Hf2SSe2Te (space group P3m1), Cl substituting for S, 25% Cl
functional: r²SCAN
remark: doubtful
density of states within about 0.4 eV of the Fermi level: 0.233 states/eV per atom

Te (space group Pm-3m), neutral monovacancy, supercell of 32 atoms
functional: PBEsol
density of states within about 0.4 eV of the Fermi level: 0.568 states/eV per atom

HfPdBi (space group I4mm), neutral antisite Bi on the Hf sublattice, supercell of 27 atoms
functional: r²SCAN
density of states within about 0.4 eV of the Fermi level: 0.522 states/eV per atom

NaSn5 (space group P-42_1m), Cd substitutional on Na, 1-in-4 replacement
functional: LDA
density of states within about 0.4 eV of the Fermi level: 0.286 states/eV per atom

ordered Hf0.5Ti0.5W2 (space group F-43m), neutral antisite W on the Hf sublattice, supercell of 24 atoms
functional: AM05
density of states within about 0.4 eV of the Fermi level: 0.528 states/eV per atom

Zr2CuSe4 (space group Fd-3m)
functional: r²SCAN
density of states within about 0.4 eV of the Fermi level: 0.368 states/eV per atom

SrPb3 (space group Pm-3m)
functional: SCAN
remark: doubtful
density of states within about 0.4 eV of the Fermi level: 0.486 states/eV per atom

NaTl-type LiZn
functional: PBE
density of states within about 0.4 eV of the Fermi level: 0.323 states/eV per atom

Au4CoCuSn2 (space group I4mm)
functional: PBEsol
remark: doubtful: the average over energy may be far from the value at the Fermi level itself, and can even change the other way
density of states within about 0.4 eV of the Fermi level: 0.630 states/eV per atom

Ti3MoAl8 (space group Imm2)
functional: PBEsol
density of states within about 0.4 eV of the Fermi level: 0.565 states/eV per atom

Fe12Pt3Pd (space group I4/mmm), neutral Fe vacancy (next to 8 Fe and 4 Pt), 32-atom cell
functional: PBEsol
density of states within about 0.4 eV of the Fermi level: 1.138 states/eV per atom
spin polarisation near the Fermi level: -35.27 %
net spin moment of the cell: 63.39 μB
largest spin moment on one atom: 2.750 μB

cubic Laves phase HfZn2, Nb substitutional on Hf, 1-in-8 replacement
functional: PBEsol
density of states within about 0.4 eV of the Fermi level: 0.905 states/eV per atom

NbWAl10 (space group P312), Cd substituting for Al (site 1 of 5), 10% Cd
functional: PBE
density of states within about 0.4 eV of the Fermi level: 0.459 states/eV per atom

CuBrI (space group P-4m2), Se substitutional on Br, 1-in-8 replacement
functional: PBE+D3(BJ)
density of states within about 0.4 eV of the Fermi level: 0.951 states/eV per atom

PtCuAl4 (space group I422)
functional: BLYP
density of states within about 0.4 eV of the Fermi level: 0.371 states/eV per atom

MgAg2 (space group Immm), Cu substitutional on Mg, 1-in-9 replacement
functional: r²SCAN
density of states within about 0.4 eV of the Fermi level: 0.265 states/eV per atom

Li2ScNbS4 (space group P2/m)
functional: PBE
density of states within about 0.4 eV of the Fermi level: 0.382 states/eV per atom

ZrTi2N3 (space group P-3m1), Ta substitutional on Zr, 1-in-4 replacement
functional: PBEsol
density of states within about 0.4 eV of the Fermi level: 0.378 states/eV per atom

HfZrCN (space group P3m1), neutral N vacancy, supercell of 36 atoms
functional: PBE
density of states within about 0.4 eV of the Fermi level: 0.287 states/eV per atom

HfNb3N4 (space group Imm2), neutral Nb vacancy (site 1 of 2), supercell of 32 atoms
functional: revTPSS
density of states within about 0.4 eV of the Fermi level: 0.274 states/eV per atom

SrAl2Si2 (space group P-3m1)
functional: PBEsol
density of states within about 0.4 eV of the Fermi level: 0.158 states/eV per atom

Co2Ni3Cu (space group Cm)
functional: PBE
density of states within about 0.4 eV of the Fermi level: 1.126 states/eV per atom
spin polarisation near the Fermi level: -68.12 %
largest spin moment on one atom: 1.753 μB
energy of mixing from Co5Cu and Ni5Cu in the Cm structure: -17.56 meV/atom

Pt2S2SeTe (space group P3m1), neutral antisite Pt on the Se sublattice, supercell of 24 atoms
functional: rev-vdW-DF2
density of states within about 0.4 eV of the Fermi level: 0.241 states/eV per atom

Si4GeC3 (space group P-43m), neutral Si-on-C antisite, 64-atom cell
functional: r2SCAN+D3(BJ)
density of states within about 0.4 eV of the Fermi level: 0.087 states/eV per atom